Calculated properties

RbK4CuO2Te (P4/mmm)
functional: PBEsol
bulk modulus: 24 GPa

ordered Hg0.25Zn0.5Cd0.25S0.25Se0.75 (Cm), -1.5% biaxial strain in the (001) plane
functional: PBEsol
volume per atom: 24.0 A^3/atom

La7In (Fm-3m), +3% uniaxial strain along [110]
functional: PBEsol
crystal density: 7.035 g/cm^3
mean nearest-neighbour (NN) spacing: 3.545 Å
shortest bond length from La to its first coordination sphere: 3.545 Å
distance from La to its farthest first-shell neighbor: 3.656 Å
⟨ε⊥⟩: -0.761 %

BaPdO3 (C2/m)
functional: r²SCAN
remark: doubtful
electron effective mass m*: 1.16 m₀

ordered Na1.5Li0.5BF5 (C2/m)
functional: HSE06
remark: doubtful: it includes the strain energy of another functional's geometry
energy of mixing ΔE_mix (reference states: Li2BF5 and Na2BF5, both in space group I41/amd): -2.610 meV/atom

AgCd2AlTe4 (I-42m), at 6 GPa
functional: r²SCAN
volume per atom: 29.6 A^3/atom

CaAg2Ge2 (I4/mmm), +2% uniaxial strain along [110]
functional: PBEsol
lowest zone-centre optic mode frequency (negative when imaginary): 54.78 cm^-1

Sr2Mn2OTe2F2 (I4/mmm), on the lattice of Sr2Mn2OSe2F2
functional: PBEsol+DMFT
maximum long-time d-shell magnetic moment in the paramagnetic phase: 4.747 Bohr magnetons
instantaneous d-shell moment (maximum over sites): 4.773 Bohr magnetons

TaCoCu4 (F-43m)
functional: PBEsol
heat of formation: 0.07 eV per atom

CaInSiH (P3m1)
functional: rSCAN
hole effective mass mh* harmonically averaged over directions: 0.475 m₀

CaCu (R-3m)
functional: HSE06
density of states within about 0.2 eV of the Fermi energy: 0.424 states/eV per atom

AuAgCu2 (I4/mmm)
functional: PBEsol
lowest zone-centre optic mode frequency (negative when imaginary): 98.02 cm^-1